hexagonal lithium arsenide [P63/mmc]
functional: r2SCAN
formation enthalpy: -0.81 eV per atom
measured: formation enthalpy = -340 kJ/mol

monoclinic BeCd2Se3 [Cc]
functional: LDA
formation enthalpy: -0.61 eV per atom

tetragonal Zr2NiZn [P4/mmm]
functional: SevenNet-0 (machine-learned potential)
formation enthalpy: -0.33 eV per atom

monoclinic Sr2ZnCdO2Te2 [Cm]
functional: r2SCAN
formation enthalpy: -1.75 eV per atom

trigonal Cd3ZnS3Se [P3m1]
functional: LDA+SOC
remark: doubtful: it includes the strain energy of another functional's geometry
formation enthalpy: -0.64 eV per atom

orthorhombic Na2CdBr4 [Cmmm]
functional: MACE-MPA-0 (machine-learned potential)
formation enthalpy: -1.43 eV per atom

orthorhombic TiTa2Ge6 [C222]
functional: r2SCAN
formation enthalpy: -0.28 eV per atom

rhombohedral Li2TlSbBr6 [R-3]
functional: PBEsol
formation enthalpy: -1.16 eV per atom

Ni6SnSb [P-6m2]
functional: vdW-DF2
formation enthalpy: 0.01 eV per atom

HfNbMo2N4 [P2/m]
functional: r2SCAN
formation enthalpy: -0.92 eV per atom

trigonal ScSnIO6 [P312]
functional: MS1
formation enthalpy: -1.50 eV per atom

trigonal Hf2Ti3ZrN6 [P-3m1]
functional: BEEF-vdW
formation enthalpy: -1.64 eV per atom

cubic RuPdAs [F-43m]
functional: SOGGA
formation enthalpy: -0.20 eV per atom

hexagonal Sr3GaPO3 [P63/mmc]
functional: SevenNet-0 (machine-learned potential)
formation enthalpy: -1.92 eV per atom

RbNaAg2Se2 [P-3m1]
functional: LDA
remark: doubtful: it includes the strain energy of another functional's geometry
formation enthalpy: -0.63 eV per atom

orthorhombic Ti2HfC3 [Immm]
functional: PBEsol
formation enthalpy: -0.90 eV per atom

trigonal InGa5P3Sb3 [P3m1]
functional: HSE06
formation enthalpy: -0.24 eV per atom

rhombohedral Ga5AlP2As4 [R3]
functional: LDA
formation enthalpy: -0.37 eV per atom

monoclinic Na2PdO3 [C2/m]
functional: SOGGA11
remark: doubtful: it includes the strain energy of another functional's geometry
formation enthalpy: -0.71 eV per atom

monoclinic PtSnS2Se [C2/m]
functional: r2SCAN+rVV10
formation enthalpy: -0.45 eV per atom

SrCu2Ge [R-3m]
functional: HSE06
remark: doubtful: it includes the strain energy of another functional's geometry
formation enthalpy: -0.30 eV per atom

rhombohedral ordered Sn0.1Si0.4Ge0.5 [R3m]
functional: MS-B86bl
remark: doubtful: it includes the strain energy of another functional's geometry
formation enthalpy: 0.07 eV per atom

Co2Si [P63/mmc]
functional: HSE06
formation enthalpy: 0.03 eV per atom
measured: Co2Si (Pnma): formation enthalpy = -117.2 kJ/mol (298 K)

Sn2PtS4Se2 [C2/m]
functional: r2SCAN
remark: doubtful: it includes the strain energy of another functional's geometry
formation enthalpy: -0.51 eV per atom

CdHgVO4 [Cm]
functional: r2SCAN
formation enthalpy: -1.56 eV per atom

Cu6AsN [Fm-3m]
functional: HSE06
formation enthalpy: 0.23 eV per atom

Hg5AuCu2 [I4/mmm]
functional: r2SCAN+SOC
formation enthalpy: 0.18 eV per atom

monoclinic Sc3HfZr2Ni6 [C2/m]
functional: r2SCAN
formation enthalpy: -0.42 eV per atom

monoclinic ordered Y2S2.5Te0.5 [C2/m]
functional: HSE06
formation enthalpy: -2.14 eV per atom

monoclinic ordered Ta0.25Nb0.75As [C2]
functional: PBEsol
formation enthalpy: -0.72 eV per atom

Pt3Ni2Ag [P4/mmm]
functional: MS0
remark: doubtful
formation enthalpy: -0.11 eV per atom

rhombohedral BaZn2Ni [R-3m]
functional: LDA
formation enthalpy: -0.19 eV per atom